Calculations on Ti4N (Pm-3m, #221) with HSE06 hybrid DFT yield a density of states within about 0.4 eV of the Fermi energy of 0.732 states/eV per atom, a Voigt–Reuss–Hill shear modulus of 94.26 GPa, a VRH Young's modulus of 239.7 GPa, a C11 of 289.1 GPa, a C12 of 117.9 GPa and a C44 of 100.5 GPa. Calculations on the (001) surface of Ga4SiO8 (C2/m) (15.1 Å film) with HSEsol yield an ionisation energy of 7.8 eV. Calculations on In2AlPdPt2Zr3 (Amm2, #38) with DFT (PBEsol) yield an average volume per atom of 18 Å3/atom. Calculations on InAlGa3BP6 (Cm) with r2SCAN-L yield a conduction-band effective mass of 0.24 m₀. With GAM, we obtain for the (010) face of Cu5Rh (C2/m, #12) (3.6 Å film) a workfunction of 4.6 eV. With r2SCAN meta-GGA, we obtain for the (101) face of Zn5CuAg4 (P4/mmm, #123) (11.5 Å film) (remark: doubtful: the cells may differ in a second way, such as a distortion that only some of them made, so their differences needn't come from the stated change) a surface energy σ of 1.2 J/m². Calculations on a film, in (11-20) orientation, of V3PO7 (about 8 Å thick (on the ordered crystal's own axes), with Ti for the outermost V) with HSE06 hybrid DFT yield a CBM depth below vacuum of 4.9 eV. With mBEEF, we obtain for a neutral Mg vacancy (site 1 of 3) in Mg3Zn4S7 (Cm) (42-atom cell) a total magnetic moment per cell of 2 Bohr magnetons and a maximum local spin moment of 0.330 Bohr magnetons.